Calculated properties

Compound & System & Functional & Remark & Equilibrium charge state for E$_F$ = E$_{VBM}$ of a-Al$_2$O$_3$ [e] & Thermodynamically stable charge state for E$_F$ at the a-Al$_2$O$_3$ CBM [e] \\
\hline
interstitial O near the interface of amorphous Al2O3 on amorphous SiO2 & 2.0 Å into the amorphous Al2O3 from interface 1, bonded to 1 Al + 1 O at charge +1, bonded to 3 Al at charge -2 & HSE06 & one site in one model; shallow levels aren't counted; includes a wider rearrangement of the stack; its depth differs with its charge & 1 & -2 \\